{"formula": "orthorhombic PTaO4", "sg": "Cmmm, no. 65", "xc": "SevenNet-0 (machine-learned potential)", "remark": "without LO-TO splitting", "highest-frequency Γ mode without LO–TO splitting [cm^-1]": 872}
{"formula": "tetragonal K2SbNbO6", "sg": "P4/mmm, no. 123", "xc": "MACE-MPA-0 (machine-learned potential)", "remark": "without LO-TO splitting", "highest-frequency Γ mode without LO–TO splitting [cm^-1]": 745}